Computed values

(110)-oriented Pb2Ti3O8 surface [C2/m], 10.6 Å thick / GGA-PBEsol / calculated band gap E_g 2.32 eV
LaPtNi2 [C2/m], V_La^{0} center (20-fold site), 36-atom supercell, referenced to the pure elements / MACE-MPA-0 (machine-learned potential) / formation enthalpy 2.65 eV
(100)-oriented CuZn2Al surface [Pmmn], 4.3 Å thick / GGA-PBEsol / surface energy per unit area 0.99 J m⁻²
Cs2Cu2SSe [Amm2] / GGA-PBEsol / Θ_D (elastic) 130.5 K
LaZnSi [P63/mmc] / r2SCAN+SOC / density of electronic states g(E) within roughly 0.4 eV on either side of the Fermi level 0.565 states/eV per atom
(100)-oriented Mg2CdZn2Te5 surface [I-4m2], 8.9 Å thick / HSE03 / ionization energy 5.82 eV
MnFeAl2 [I-4m2], Fe_Mn^{0} center, 36-atom simulation cell / r²SCAN / density of electronic states g(E) within roughly 0.4 eV on either side of the Fermi level 0.474 states/eV per atom / spin polarisation of the electronic states near the Fermi level -54.93 % / total magnetization of the cell 47.27 Bohr magnetons / largest local magnetic moment (spin contribution) 3.211 Bohr magnetons
Y5Ge3O [P63/mcm], Lu substituting for Y (8-fold site), 1 in 20 / HSE / density of electronic states g(E) within roughly 0.4 eV on either side of the Fermi level 0.322 states/eV per atom